Simulation summary

Rb2NiBr5 in I4mm
functional: DFT-HSE06
largest on-site spin moment: 1.125 μB